* PtAuSb (C2/m): DFT-r2SCAN unscreened Drude ħω_p 5.97 eV, minimum principal-axis bare plasma energy ħω_p,min 5.31 eV, LSPR quality factor −ε′/ε″ (λ = 633 nm) 0.55, total solar absorptance of an opaque surface 30 %, VLT (10 nm film) 21 %, hyperbolic bandwidth 0.00 eV
* IrIn6 (P4/mmm): DFT-r2SCAN unscreened Drude ħω_p 6.09 eV, minimum principal-axis bare plasma energy ħω_p,min 5.30 eV, energy of the lowest plasmon mode 12.04 eV, LSPR quality factor −ε′/ε″ (λ = 633 nm) 0.92, total solar absorptance of an opaque surface 23 %, VLT (10 nm film) 17 %